Simulation summary

formula & space group & system & functional & remark & result \\
\hline
bixbyite dysprosia & - & point defect N_O & DD-RSH-CAM & the carriers may be the host's own; a charge may not be stable; a further charge may be stable; this method missed its lab check & highest stable charge 5 e \\
Al7BN8 & Cm & point defect Co_i, an ordered alloy & DD-RSH-CAM & a lower state may be missing; this method missed its lab check & highest stable charge 2 e; lowest stable charge 0.00 e \\
α-gallium(III) oxide & - & point defect La_Ga & HSE & a further charge may be stable & highest stable charge 1 e \\
BiSbTe3 & P2/m & interstitial Ag, an ordered alloy & DD-RSH-CAM & a lower state may be missing; this method missed its lab check & highest stable charge 1 e; lowest stable charge 0.00 e \\
Zn7MgSe8 & F-43m & point defect Sb_Zn, an ordered alloy, on the 4b site with 4 Se neighbours at a mean 2.47 Å & r²SCAN with HSE06 band edges & - & highest stable charge 2 e \\
Ge4SeS3 & P-1 & point defect Na_Ge, an ordered alloy, on the 2i site with 3 S neighbours at a mean 2.44 Å & DD-RSH-CAM & this method missed its lab check & highest stable charge 0.00 e; lowest stable charge -1 e \\
Zn4SeS3 & P-43m & point defect O_i, an ordered alloy & HSE & a lower state may be missing; a charge may not be stable; this method missed its lab check & highest stable charge 2 e \\
AlGa7As8 & F-43m & point defect P_Al, an ordered alloy & HSE & - & highest stable charge 2 e; lowest stable charge 0.00 e \\
Ge4Se3S & P-1 & point defect Sn_S, an ordered alloy & HSE & a further charge may be stable; a charge may not be stable & highest stable charge 4 e \\
bixbyite indium(III) oxide & Ia-3 & point defect Sr_In, on the 8a site with 6 O neighbours at a mean 2.18 Å & DD-RSH-CAM & a further charge may be stable; this method missed its lab check & highest stable charge 1 e; lowest stable charge -1 e \\
α-tellurium dioxide & - & point defect Ag_i & HSE & a lower state may be missing; a charge may not be stable; the carriers may be the host's own; this method missed its lab check & highest stable charge 3 e \\
C-type lanthana & - & point defect Cu_i & HSE & a lower state may be missing; the carriers may be the host's own; a further charge may be stable; this method missed its lab check & highest stable charge 3 e \\